Calculated properties

At the r2SCAN on HSE06 geometries level, La on Al's site in α-Al2O3 in R-3c (charge +2, spin 1, about C1 symmetry, nucleus: Al with 5 O at 1.78 to 2.01 Å, 2.25 Å from the atom with the most spin, mean of 2 alike) (remark: the isotropic part lacks core polarization) shows an a_iso(²⁷Al) of -7.46 MHz and a ²⁷Al anisotropic hyperfine constant b (A∥ = a + 2b) of -0.22 MHz.
At the r2SCAN on HSE06 geometries level, Nᵢ in 2H-aluminium nitride (charge +1, spin 1, about Cs symmetry, nucleus: Al with 4 N at 1.86 to 1.90 Å, 4.43 Å from the atom with the most spin, mean of 2 alike) (remark: the isotropic part lacks core polarization) shows an a_iso(²⁷Al) of 3.28 MHz and a ²⁷Al anisotropic hyperfine constant b (A∥ = a + 2b) of 0.54 MHz.
At the HSE06 level, Al_C in diamond (carbon) (charge +1, spin 1, about C3v symmetry, nucleus: Al with 4 C at 1.76 to 1.81 Å, part of the defect, 1.81 Å from the atom with the most spin) (remark: probably depends on the cell's size; the isotropic part lacks core polarization) shows an a_iso(²⁷Al) of -43.1 MHz and a ²⁷Al anisotropic hyperfine constant b (A∥ = a + 2b) of -11.7 MHz.
According to r2SCAN on HSE06 geometries, Cuᵢ–Al_Si in quartz (silicon dioxide) in P3₂21, trigonal (charge +1, spin 1/2, about C1 symmetry, nucleus: Al with 4 O at 1.67 to 1.81 Å, part of the defect, 2.73 Å from the atom with the most spin) (remark: the isotropic part lacks core polarization) has an a_iso(²⁷Al) of -6.19 MHz and a ²⁷Al anisotropic hyperfine constant b (A∥ = a + 2b) of 0.73 MHz.